Q: What does GGA-PBEsol give for monoclinic AlAs3In5P2Sb in Pm, no. 6?
A: The energy of formation is -0.20 eV per atom.

Q: What does BEEF-vdW give for the (001) surface of Cr2Ta2C3 in C2/m (9.7 Å film) (remark: doubtful: it includes the strain energy of another functional's geometry)?
A: The surface energy is 2.30 J/m².

Task: estimate the HSE06 hybrid DFT result for a neutral missing Sb atom (v_Sb) (site 5 of 6) in monoclinic Al2AsGa2Sb3 in Cm, no. 8 (48-atom supercell, referenced to the pure elements) (remark: doubtful: it includes the strain energy of another functional's geometry).
Answer: defect formation energy 3.61 eV

Q: What does r2SCAN meta-GGA give for tetragonal La6Se8Y in I4/mmm, no. 139?
A: The density of states within about 0.4 eV of the Fermi level is 0.491 states/eV per atom.

Q: What does r2SCAN meta-GGA give for tetragonal Hf3Rh2Ta in P4/mmm, no. 123?
A: The lattice constant a is 3.275 Å, the lattice constant c is 10.09 Å, the density is 14.15 g/cm³, the mean distance to the nearest neighbour is 2.837 Å and the shortest distance between two atoms is 2.784 Å.

Task: estimate the GGA-PBEsol result for a neutral He interstitial in Hf4SiN3 in P63/mmc (64-atom cell, from the pure elements).
Answer: defect formation energy 3.01 eV

Q: What does GGA-PBEsol give for the (001) surface of baryte-type cesium permanganate (4.0 Å slab)?
A: The theoretical smallest direct gap is 2.236 eV.

Q: What does r2SCAN+SOC give for L12 PdCu3 in Pm-3m?
A: The density of states within about 0.2 eV of the Fermi level is 0.360 states/eV per atom and the mean Fermi velocity is 7.290 10⁵ m/s.